Simulation summary

Ca2Pd4GaSn3 (space group P-4m2); r²SCAN; electronic density of states at the Fermi level N(E_F) 0.51 per eV per atom
NaSc(BH4)4 (space group Cmcm); r²SCAN; electron effective mass along a 1.7 m_0; electron effective mass m_e* along the b direction 2.1 m_0; electron effective mass along the c axis 2.4 m_0
LiAmCl4 (lithium americium chloride) (space group I41/a); r2SCAN shifted to the HSE06 gap; n(E ⊥ c) at 589 nm 1.82; n (E ∥ c, λ = 589 nm) 1.88
Zr3PdC (zirconium palladium carbide) (space group Cmcm); r²SCAN; electric field gradient V_zz at Pd 9.89 ×10²¹ V/m²; EFG asymmetry parameter η at the Pd site 0.56; size of the Pd NMR quadrupolar coupling C_Q 158 MHz; highest-frequency Pd NQR line 44.9 MHz; electric field gradient V_zz at C 0.49 ×10²¹ V/m²; EFG asymmetry parameter η at the C site 0.29
CrSn3Se6 (chromium tin selenide) (space group R3); r2SCAN+rVV10; ΔE_f -0.4 eV/atom
Ba2HfP2N6 (space group R-3m); r²SCAN; hole effective mass in the ab plane 0.56 m_0; m*_h,∥c 4.0 m_0
RbK2VO4 (space group I-42m); r2SCAN shifted to the HSE06 gap; n(E ⊥ c) at 589 nm 1.73; n (E ∥ c, λ = 589 nm) 1.72
C10H7Cl2NO (space group P-1); r2SCAN+rVV10; density-of-states mass of conduction electrons 9.5 m_0; effective DOS N_c (T = 300 K) 7.3e+20 cm^-3; energy separation to the next conduction band 0.13 eV; effective mass of holes 4.6 m_0; m*_DOS,h 5.9 m_0; effective DOS N_v (T = 300 K) 3.6e+20 cm^-3
ScInS3 (space group Cmc21); HSE06; theoretical E_g (direct) 2.78 eV; theoretical E_g^SOC 2.67 eV
C16H28N6O18P4Zn2 (space group P-1); r2SCAN+rVV10; density-of-states mass of conduction electrons 14 m_0; effective DOS N_c (T = 300 K) 1.3e+21 cm^-3; energy separation to the next conduction band 0.69 eV; m*_DOS,h 16 m_0; effective DOS N_v (T = 300 K) 1.6e+21 cm^-3; energy offset between the first and second valence bands 0.21 eV
NASICON-type TlTi2(PO4)3; HSE06; theoretical E_g (direct) 4.14 eV; theoretical E_g^SOC 4.10 eV; theoretical minimum vertical band gap in the presence of SOC 4.13 eV
La2Ni4AlSi (lanthanum nickel aluminum silicide) (space group P-3m1); r²SCAN; Ni–Si nearest-neighbor distance 2.40 angstrom; Ni–Al nearest-neighbor distance 2.41 angstrom; La–Ni nearest-neighbor distance 2.87 angstrom
Nb-W-Mo compound Nb3WMo6 (space group P21/m); r²SCAN; occupation n_4d per Nb atom 4.2; barycentre of the filled part of the Nb 4d band referenced to the Fermi energy -2.33 eV; occupation n_5d per W atom 4.8; barycentre of the filled part of the W 5d band referenced to the Fermi energy -2.79 eV; occupation n_4d per Mo atom 5.2; barycentre of the filled part of the Mo 4d band referenced to the Fermi energy -2.44 eV
Pd2TiGe (space group I4/mmm); r²SCAN; theoretical bandgap energy 0.0 eV
Y10Ga3Sb3 (yttrium gallium antimonide) (space group P-62m); r²SCAN; electronic density of states at the Fermi level N(E_F) 0.46 per eV per atom
skippenite (Bi2TeSe2) (space group R-3m); r2SCAN+rVV10; shear modulus G 19.7 GPa; Young's modulus 49.2 GPa; Poisson coefficient 0.25; ρ 7.55 g/cm3; K 30.0 GPa; universal anisotropy index (5G_V/G_R + K_V/K_R − 6) 1.6; vs measured: density 7.94 g/cm³ (tetradymite structure, from X-ray cell)